First-principles data

Crystal; Space group; System; Functional; Remark; Result; experiment
NaRhS₂; P-3m1; -; GGA-PBEsol; -; cell volume per atom 17.5 Å³/atom; -
rock-salt NaBr; Fm-3m; -; HSE; -; calculated band gap Eg 5.34 eV; band gap = 7.5 eV (NaCl structure, approximate value)
InGeCrF6; P3; -0.75% uniaxial strain along [11-20]; rVV10; -; magnetization M 0.33 Bohr magnetons per atom; -
Nb₂Ti₂CN₃; Pm; on the lattice of Nb2W2CN3; optB88-vdW; -; calculated band gap Eg 0.00 eV; -
HfSnO4; Cmmm; 1 + 1 superlattice; r²SCAN; -; "theoretical density 8.128 g/cm³; average nearest-neighbor distance ⟨dNN⟩ 2.071 angstrom; lattice constant a 6.769 angstrom; lattice parameter b 6.819 angstrom; unit-cell edge length c 3.198 angstrom; average distance from Sn to its 6 nearest neighbors 2.074 angstrom"; -
HfTi₅W₂Zn₄; I4/mmm; -; r²SCAN; -; calculated band gap Eg 0.00 eV; -
Pb₃GeS₃Se; R3m; -; HLE17; -; calculated smallest direct gap 1.169 eV; -
In₂Al₃P₂Sb₃; R3m; -; HSEsol; doubtful: the gap is so narrow that the bands may be inverted; orientationally averaged effective hole mass (harmonic average) 0.191 m0; -